Computed values

Within r²SCAN, intermetallic Hf₃Mo₃Ir₂ (space group R32, #155) is found to have a net moment of 0.00 μB per atom.

Within r²SCAN, Cs₃Na₂In₃Br₁₂ (cesium sodium indium bromide) (space group P4̄m2, #115) is found to have a net moment of 0.00 μB per atom.